{"compound": "gas-phase dissociation Si(O)MeCl → SiMeCl + O", "method": "ωB97M-V//ωB97X-D3(BJ)", "remark": "not checked against measurements", "bond dissociation energy at 0 K [eV]": 6.05}
{"compound": "α-cristobalite SiO2(101) with 4.9 single silanols per nm²", "system": "reaction O-HfI3* + H2O + H2O → O-HfI2(OH)* + HI + H2O (co-reactant's ligand exchange; following O-H* + HfI4 → O-HfI3* + HI; the grafted Hf is bonded to one O and one OH of the surface), 1.63 nm² cell", "method": "HSE06-D3(BJ)//r2SCAN+rVV10", "remark": "r2SCAN+rVV10 missed its lab check on barriers; the saddle covers only part of the step; the saddle may be that of another motion", "activation barrier (from the adsorbed state) [eV]": 1.04, "transition-state energy (relative to the separated reactants) [eV]": -0.70, "overall barrier (largest rise from any state to a later one, desorption included) [eV]": 1.98}
{"compound": "tungsten disilicide", "space_group": "#139", "system": "hydrogen displaced off-center from the silicon lattice site", "method": "PBEsol + defect scattering theory", "remark": "not checked against measurements; only the initial slope, as a whole at.% may add far less; may not be converged with the cell's size", "residual resistivity in the dilute limit (averaged over directions) [μΩ cm per at.%]": 81.8}
{"compound": "the reaction CHCCHCHCHC* → CHCCH* + CHCHC* on Si-terminated IrSi(011) (axes b < a < c)", "method": "harmonic transition-state theory on optB88-vdW//rev-vdW-DF2", "remark": "the same calculation in rev-vdW-DF2 missed its lab check on barriers", "log10 of the forward rate constant in s⁻¹ (200 °C)": -0.2, "log10 of the forward rate constant in s⁻¹ (300 °C)": 2.1, "log10 of the forward rate constant in s⁻¹ (400 °C)": 3.7, "log10 of the backward rate constant in s⁻¹ (300 °C, per site at unit coverages)": 4.0}
{"compound": "a-InGaZnO (In:Ga:Zn = 1:2:1)", "system": "interstitial H (charge 0; as unbonded H; nearest metals Zn at 2.3 Å, Ga at 2.5 Å, Zn at 2.7 Å, Ga at 2.7 Å and In at 2.7 Å)", "method": "LAK on r2SCAN geometries", "remark": "not checked against measurements; a learned potential made the glass; this form is never the stable one in HSE06", "standard deviation of the whole ESR pattern from In, Ga and H hyperfine splittings [mT]": 27.9, "standard deviation of the whole ESR pattern from In, Ga and H hyperfine splittings (without the nucleus that adds most) [mT]": 16.3, "participation ratio of the spin (as a share of a cell of about 170 atoms)": 0.020}
{"compound": "amorphous In-Ga-Zn oxide (In:Ga:Zn = 1:1:2)", "system": "O atom (bonded to 1 Ga and 2 Zn; 2.98 Å from the defect) at an O vacancy holding one H (charge +1; as H on metal; the missing O was bonded to 2 Ga and 1 Zn; nearest metals Ga at 1.8 Å, Ga at 2.1 Å, Ga at 3.2 Å, Zn at 3.4 Å and Zn at 3.4 Å)", "method": "HSE06 on r2SCAN geometries", "remark": "such values missed their lab check; a learned potential made the glass; includes a lasting rearrangement of the glass; the sign means little, as η is near 1", "quadrupole coupling C_Q of ¹⁷O [MHz]": -4.58}
{"compound": "adlayer of atomic Ti on Si/Ti-terminated C54-TiSi2(131) (axes a < b < c)", "system": "1.11 nm² cell", "method": "rev-vdW-DF2", "remark": "the surface itself rearranges; lies above a mixture of thinner and denser layers in rev-vdW-DF2", "work function (3.6 per nm²) [eV]": 3.47, "mean Bader charge per adsorbate (3.6 per nm²) [e]": 0.71}
{"compound": "reaction IrCl(CO)3(g) + 1/4 [AlH(CH3)2]2(g) → Ir(s) + 1/2 Al(CH3)Cl2(g) + 3 CO(g) + 1/2 CH4(g)", "method": "ωB97M(2) with measured sublimation enthalpies", "remark": "the same calculation in ωB97M-V missed its lab check", "reaction enthalpy at 298 K [eV]": 0.54}
{"compound": "zincblende SiGe", "space_group": "#216", "system": "Feᵢ center, an ordered alloy, charge 0, spin 1, about Td symmetry, nucleus: Si with 4 Ge at 2.40 Å, 9.9 Å from the atom with the most spin, mean of 12 alike", "method": "r2SCAN on HSE06 geometries", "net spin on the atom (in its Voronoi cell) [electrons]": 0.000}
{"compound": "α-alumina", "system": "V_O–V_O center, charge +1, spin 1/2, about Ci symmetry, nucleus: O with 4 Al at 1.83 to 2.01 Å, 3.57 Å from the atom with the most spin, mean of 2 alike", "method": "r2SCAN on HSE06 geometries", "quadrupole coupling eQVzz/h of ¹⁷O [MHz]": 2.16, "net spin on the atom (in its Voronoi cell) [electrons]": 0.016}
{"compound": "amorphous InGaZnO4 of low density (5.53 g/cm³)", "system": "O atom (bonded to 1 In, 1 Ga and 1 Zn; 3.41 Å from the defect) at an O vacancy (charge 0; the missing O was bonded to 1 In, 1 Ga and 2 Zn; nearest metals In at 1.9 Å, Zn at 2.0 Å, Zn at 2.2 Å, Ga at 2.3 Å and Zn at 3.6 Å)", "method": "HSE06 on r2SCAN geometries", "remark": "such values missed their lab check; a learned potential made the glass", "quadrupole coupling C_Q of ¹⁷O [MHz]": 5.73}
{"compound": "c-[CCCH(O)CHCHCH]* → CCHCHCHCH(C)O* on Ru(101̄5)", "method": "harmonic transition-state theory on RPBE//rev-vdW-DF2", "log10 of the forward rate constant in s⁻¹ (200 °C)": 6.2, "log10 of the forward rate constant in s⁻¹ (300 °C)": 7.4, "log10 of the forward rate constant in s⁻¹ (400 °C)": 8.3, "log10 of the backward rate constant in s⁻¹ (300 °C)": 2.7}
{"compound": "amorphous In-Ga-Zn oxide (In:Ga:Zn = 1:3:6)", "system": "Zn atom (neighbours O at 1.93, 1.98, 2.02 and 2.19 Å; H at 1.80 Å; nearest metal Zn at 2.85 Å; 1.8 Å from the defect) at interstitial H (charge 0; as H on metal; nearest metals Zn at 1.8 Å, Zn at 1.8 Å, Ga at 2.4 Å, Ga at 2.7 Å and Zn at 3.0 Å)", "method": "HSE06 on r2SCAN geometries", "remark": "a learned potential made the glass; the structure isn't a minimum in HSE06; this form is never the stable one in HSE06", "net s spin on the atom (in its PAW sphere) [electrons]": -0.008, "net p spin on the atom (in its PAW sphere) [electrons]": -0.002, "net d spin on the atom (in its PAW sphere) [electrons]": 0.047}
{"compound": "amorphous HfO₂ with 6.7 OH/nm²", "system": "reaction O-H* + HfI4 → O-HfI3* + HI at a full inhibitor layer of butanethiol (bound by BuSH + OH* → C4H9S* + H2O; 3.3 per nm²), less one molecule per cell,, 1.19 nm² cell", "method": "r2SCAN+rVV10", "remark": "an unconfirmed saddle; one patch of a glass that a learned potential made", "Bader charge of the reacting O atom at the transition state [e]": -1.25, "Bader charge of the reacting H atom at the transition state [e]": 0.18, "Bader charge of the reacting Hf atom at the transition state [e]": 2.21, "Bader charge of the reacting I atom at the transition state [e]": -0.21}
{"compound": "amorphous hydrogenated silicon nitride (SiN:H) with 20 atomic percent hydrogen (simulation cell Si₄₄N₆₂H₂₆)", "system": "one Xe atom, at one cell's bottleneck, in a ring of 7 Si and 7 N atoms, centred 1.71 Å from the nearest atom of the undisturbed glass, closest contact Xe to H 2.51 Å", "method": "r2SCAN+rVV10", "remark": "not checked against measurements; the glass is a bond-switching model; bonds of the glass change", "barrier to permeation (highest point of the easiest path through the glass, relative to the free gas) [eV]": 5.93, "barrier to diffusion (highest point of the easiest path through the glass, relative to the lowest site) [eV]": 4.58, "zero-point correction to the barrier to permeation [eV]": 0.02}
{"compound": "complexation reaction [VOF₃(H₂O)₂] + HF ⇌ [VOF₃(HF)(H₂O)] + H₂O in aqueous medium", "method": "LC-ωPBE-D3(BJ)/SMD//B3LYP-D4 with no outer waters", "remark": "not checked against measurements, and ωB97M-V/SMD's mean absolute error on binding constants is 8.1 log units", "log10 of the equilibrium constant at 25 °C": -2.8}